{"compound": "NNb", "space_group": "#187", "system": "V_Nb^× center", "method": "r2SCAN", "remark": "not checked against measurements", "defect formation energy with the Nb chemical potential set to bulk Nb [eV]": 3.69}
{"compound": "Rh(C2H4)2Cp adsorbed on Rh(111) precovered with 1.9 (Cp) per nm²", "system": "A = 1.57 nm²", "method": "r2SCAN+rVV10//rev-vdW-DF2", "remark": "the same calculation in rev-vdW-DF2 missed its lab check on clean surfaces; the slab's lower magnetic state isn't used", "formation energy (against Rh(C2H4)2Cp(g)) [eV]": -1.29, "weakening of adsorption relative to the clean surface (positive if weaker) [eV]": 0.48}
{"compound": "O_i point defect near the interface of a-HfO2 on a-InGaZn4O7", "system": "1.2 Å into the amorphous HfO2 from interface 1, bonded to 2 O in charge +2 and to 2 Hf + 1 Zn in charge -2, EF at the VBM of amorphous InGaZn4O7, vs. O2 molecules", "method": "HISS", "remark": "one site in one model; includes a wider rearrangement of the stack; the defect moves or rebonds away from this site; not checked against measurements", "formation energy of the -2 charge state [eV]": 5.44}
{"compound": "vacant O site near the interface of orthorhombic-phase Hf0.5Zr0.5O2(100) on amorphous SiO2", "system": "2.1 Å into the amorphous SiO2 from interface 2, at a site bonded to 2 Si, Fermi level at the VBM of orthorhombic Hf0.5Zr0.5O2, against O2 molecules", "method": "r2SCAN", "remark": "one site in one model; not converged with the cell's size; not checked against measurements", "formation energy of the +2 charge state [eV]": 3.94}
{"compound": "ring-C6 adsorbed on Si-terminated CoSi2(111)", "system": "ring-C6: a ring of bare carbon atoms", "method": "rev-vdW-DF2", "remark": "this method missed its lab check", "reaction energy of formation from gaseous CH4 and gaseous H2 [eV]": 13.22}
{"compound": "SiH2 adsorbate on Ru(10-11)", "method": "RPBE//rev-vdW-DF2", "remark": "the same calculation in rev-vdW-DF2 missed its lab check; some starts fell apart, so it may be short-lived", "reaction energy of formation from gaseous SiH4 and gaseous H2 [eV]": -1.68}
{"compound": "one added water molecule (whole or as two hydroxyls) in amorphous In-Zn oxide (In:Zn = 5:1)", "system": "at a site beside a void where it rests at charge 0 as two hydroxyls, with O bonded to In at 2.23 Å, In at 2.32 Å, In at 2.50 Å, and O bonded to In at 2.14 Å, In at 2.31 Å, In at 2.41 Å, Fermi level at the conduction band minimum, against water vapour", "method": "DD-PBE0", "remark": "a learned potential made the glass; not checked against measurements, and a related check on crystals missed; without dispersion; one site in one model", "energy required to form the defect in charge state 0 [eV]": -0.78}
{"compound": "adatom of tungsten on (211)-oriented b.c.c. tungsten", "system": "bulk-terminated surface", "method": "PBEsol", "remark": "not checked against measurements", "formation energy, with the bulk as the reference state [eV]": 1.16}
{"compound": "O2 interstitial in amorphous In2O3", "system": "next to a void, where at charge 0 it settles as triplet-state O2, both O atoms lacking metal bonds, Fermi level at the bottom of the conduction band, O2 gas as the reference state", "method": "HSE06 (relaxed in HSE06)", "remark": "a learned potential made the glass; not checked against measurements, and a related check on crystals missed; without dispersion; one site in one model", "energy required to form the defect in charge state 0 [eV]": 0.95, "energy required to form the defect in charge state -1 [eV]": 1.35}
{"compound": "OH adsorbed on Ir(111) precovered with 1.9 (MeCp) per nm²", "system": "1.61 nm² cell", "method": "r2SCAN+rVV10//rev-vdW-DF2", "remark": "the same calculation in rev-vdW-DF2 missed its lab check on clean surfaces", "reaction energy of formation from gaseous H2O and gaseous H2 [eV]": 0.03}
{"compound": "cyclo[CCHCHCHCH] adsorbed on Al-terminated γ-TiAl(110)", "method": "RPBE//rev-vdW-DF2", "remark": "the same calculation in rev-vdW-DF2 missed its lab check", "reaction energy of formation from gaseous CH4 and gaseous H2 [eV]": 7.45}
{"compound": "CCHC(CHC)CHC adsorbed on Ni(111)", "method": "optB88-vdW//rev-vdW-DF2", "remark": "the same calculation in rev-vdW-DF2 missed its lab check", "reaction energy of formation from gaseous CH4 and gaseous H2 [eV]": 8.76}
{"compound": "Pt(cyclo[C(CH2)CHCHCHCH])(CH3)3 adsorbed on Si-terminated PtSi(011) (axes b < a < c)", "method": "RPBE//rev-vdW-DF2", "remark": "the same calculation in rev-vdW-DF2 missed its lab check; a pose with a barely broken bond is lower; some starts fell apart, so it may be short-lived", "formation energy w.r.t. Pt(s) + CH4(g) + H2(g) [eV]": 10.65}
{"compound": "chlorine substituting for oxygen in amorphous indium gallium oxide with In:Ga = 1:2", "system": "O site, pre-defect bonds 1.84/1.88 Å to Ga and 2.17 Å to In, EF = EC, vs. ½Cl2 and ½O2", "method": "HSE06", "remark": "a learned potential made the glass; not checked against measurements; one site in one model", "energy required to form the defect in charge state +1 [eV]": 2.30}
{"compound": "nitrogen substituting for oxygen in amorphous gallium zinc oxide with Ga:Zn = 1:1", "system": "site: O, original coordination: 2 Ga (1.92, 1.96 Å) + 2 Zn (2.00, 2.21 Å), Fermi level: CBM, reference states: ½N2 and ½O2", "method": "r2SCAN", "remark": "a learned potential made the glass; not checked against measurements, and a related check on crystals missed; one site in one model; the holes would rather be in the valence band", "energy required to form the defect in charge state +1 [eV]": 6.54}
{"compound": "SiHI2 adsorbed at the Si-terminated (011) face of MnP-structured RhSi, with axes b < a < c", "method": "rev-vdW-DF2", "remark": "this method missed its lab check; some starts fell apart, so it may be short-lived", "E_form (ref. HI(g), SiH4(g), H2(g)) [eV]": -3.23}